Simulation summary

Task: estimate the r2SCAN result for Sc₂InS (#166).
Answer: elastic constant (C11) 140 GPa, elastic constant (C12) 34.4 GPa, elastic constant (C13) 62.5 GPa, elastic constant (C33) 137 GPa, elastic constant (C44) 58.3 GPa and elastic constant (C14) 25.3 GPa

Task: estimate the r2SCAN result for Chevrel-phase Mo₃Se₄.
Answer: elastic constant (C15) -7.7 GPa